CO2 (P21/c) by PBEsol → mean distance from the C site to its 4 nearest neighbours 1.393 Å